DFT results

Crystal, Space group, System, Functional, Remark, ω_max(Γ) [1/cm]
tetragonal Na2MgSnSe4, I-4, at a pressure of 1 GPa, r2SCAN, without LO-TO splitting, 314
tetragonal LiCu2SbS4, I-4, -, PET-OMat-S (machine-learned potential), without LO-TO splitting, 381
cubic Mg4LaY, F-43m, -, PET-OMAD-S (machine-learned potential), without LO-TO splitting, 299
AgCuAu2, Pmm2, -, PET-OMAD-S (machine-learned potential), without LO-TO splitting, 183